TaNb3AsSb3 in Pmm2; HISS+SOC; volume per atom 19.8 Å^3/atom
Cd7 S5 Se2 in R3m; Stillinger-Weber (force field) (remark: without LO-TO splitting); highest-frequency Γ mode without LO–TO splitting 377 1/cm